Computed values

r2SCAN+rVV10 predicts that methoxo(methyl)bis(methylcyclopentadienyl)hafnium adsorbed on a full inhibitor layer of butylphosphonic acid (bound by BuPO3H2 → PC4H10O3* + ½ H2; 5.7 per nm²) on Ru(0001) (clean surface) (A = 1.57 nm² per cell) (remark: the reference layer relaxed to a lower form) has a shortest distance from the molecule's H to an inhibitor's H of 2.19 Å, a height of the precursor's Hf above the undisturbed layer's top heavy atom of 2.9 Å and a net Bader charge of the adsorbed molecule of 0.00 e.

r2SCAN+rVV10 gives tetragonal (P42/nmc) Hf0.5Zr0.5O2 with Sn on 6.25% of the cation sites and uncompensated vacancies on 3.12% of the O sites (stress-free, one quasi-random Hf15Zr15Sn2O62 cell) a density of 8.188 g/cm³ and an effective polar phonon frequency of 212 cm-1.

r2SCAN-D4//ωB97X-D3(BJ) gives the gas-phase ion-pair formation e⁻ + Mo(NtBu)(NH2)2 → Mo(NH2)2⁻ + NtBu⁺ (rearranged) + e⁻ (remark: not checked against measurements; the double hybrid and the other functionals disagree; a ground state's spin is unsure) a thermochemical threshold energy at 0 K of 9.94 eV.

RPBE//rev-vdW-DF2 gives the reaction AlCpI* → Al(Cp)* + I* on Al-terminated θ-CuAl2(001) (remark: the saddle has no imaginary mode on a rigid slab) an activation barrier from the adsorbed reactant of 0.68 eV.

HSE06 (partly with r2SCAN force constants) + T-matrix and Boltzmann transport gives a hydrogen-on-antimony substitution in aluminum antimonide (q = -2, off-site relaxation to a geometry resembling H_i + neighboring vacancy, w/o free-carrier scattering) (remark: the same calculation in r2SCAN missed its lab check on dopants that give free carriers; the defect's scattering is probably a little low; rough, as it's largely extrapolated to long waves; from a small supercell, whose images affect the defect strongly; rough, as an atom is too loosely held to be harmonic) a lattice thermal conductivity at 300 K (1e21 defects/cm³) of 1.56 W/(m K).

PBE0-D3(BJ)/SMD//B3LYP-D4 with no outer waters predicts that the aqueous conversion of [Mn(C6H5O7)(H2O)4]⁻ (octahedral, sextet, ligand bound by 2 carboxyl O, protonated at alcohol O) to [Mn(C6H5O7)(H2O)3]⁻ (octahedral, sextet, ligand bound by 1 alcohol OH and 2 carboxyl O, protonated at coordinated alcohol O) (balanced by liquid water; ligand, in any protonation state: citrate) (remark: not checked against measurements) has a standard Gibbs energy change at 25 °C of -23.6 kJ/mol.

r2SCAN-D4//ωB97X-D3(BJ) gives gaseous nPr (name: propyl radical) (remark: not checked against measurements) a vertical ionization energy of 8.49 eV and an adiabatic ionization energy (the cation is rearranged) of 7.25 eV.

r2SCAN predicts that a free-standing (0001) nanofilm (thickness 4.12 nm) of hexagonal tungsten carbide (P-6m2) (29-layer slab, W-terminated on both sides) (remark: not checked against measurements) has an excess energy over the bulk crystal (0 K, surplus atoms referred to W metal) of 0.112 eV/atom and an excess energy per nominal surface area (0 K, surplus atoms referred to W metal) of 3.55 J/m².